With optB88-vdW, we obtain for Ba2Ir2CoRhB4 (space group C222, no. 21) a formation energy of -0.5 eV atom⁻¹.

With optB88-vdW, we obtain for PtSeTe (space group P-3m1) (-2.25% uniaxial strain along [1-100]) a DOS near EF (about ±0.2 eV) of 0.396 states/eV per atom, an elastic strain energy of 3.994 meV per atom and a uniaxial normal stress (compression negative) of -2.305 GPa.

With GW (G0W0@r2SCAN), we obtain for ScGaAlN3 (space group Imm2, no. 44) (P = 2.5 GPa) a theoretical Eg^dir of 3.573 eV.

With MGGAC, we obtain for Sc2AlN3 (space group P-3m1) (+1.6% biaxial strain in the (0001) plane) a theoretical Eg^dir of 2.551 eV.

With r²SCAN, we obtain for Ga2Al3P5 (space group I-4m2, no. 119) a mean atomic volume of 20 A^3/atom.

Calculations on RuO4 (space group I-42m) with LDA yield a lowest optical-branch frequency at the BZ center (negative for an imaginary mode) of 103.4 cm-1.

With r2SCAN+rVV10, we obtain for Pb2Sn2SeS2Te (space group Cm, no. 8) a mean atomic volume of 28 A^3/atom.

Calculations on Rh3AsP (space group I212121, no. 24) with PBEsol yield a formation energy of -0.6 eV atom⁻¹.